Computed values

AlBP<sub>2</sub> in #12 | DFT-LDA | density of states within about 0.2 eV of the Fermi energy: 0.085 states/eV per atom
Pt<sub>4</sub>Ni<sub>4</sub>Ge<sub>3</sub>Si<sub>5</sub> in #6, Cu dopant on a Ni site (Cu<sub>Ni</sub>) (next to 4 Pt and 6 Si), 1 in 8 | DFT (r2SCAN) (remark: doubtful: it includes the strain energy of another functional's geometry) | substitutional energy: 1.2 eV